Within r²SCAN, Cu_In in rocksalt InAs (1 of 16 replaced) is found to have an average DOS within approximately ±0.4 eV of the Fermi level of 0.522 states/eV per atom.
The (001) surface of orthorhombic FeYO₃ (space group Pnma) (slab thickness = 5.1 Å) was studied in r²SCAN, where its average DOS within approximately ±0.2 eV of the Fermi level equals 0.293 states/eV per atom, its degree of spin polarisation around E_F equals -46.65 % and its largest local spin magnetic moment μ_spin equals 3.215 Bohr magnetons.
Within LDA, a 2D form of ScOBr (space group Pmmn) (3-layer-thick film) is found to have an electron effective mass of 1.00 mₑ.
Within r²SCAN, the (10-10) surface of Hf2AlB6 (space group P6/mmm) (4.6 Å film) is found to have a surface energy per unit area of 3.36 J/m2.
Within r2SCAN+D4, MgHgSe2 (space group Pmn21) is found to have a calculated largest eigenvalue gap in the neighborhood of the Fermi level of 0.898 eV and a calculated energy gap between occupied and unoccupied states of 0.898 eV.
The (010) surface of AgCd2GaSe4 (space group Cm) (6.3 Å film) was studied in HSE03, where its calculated band gap equals 2.00 eV. As measured, bulk AgCd2GaSe4 (phase not stated) has a band gap of 1.7 eV (293 K, approximate value).
Within r²SCAN, ordered ZnSn₀.₅Si₀.₅As₂ (space group P1) is found to have a ΔH_f of -0.23 eV atom⁻¹.
Hg₂BaCs₂S₄ (space group C2/m) was studied in r²SCAN (remark: doubtful), where its directionally averaged hole effective mass (harmonic mean) equals 0.860 mₑ.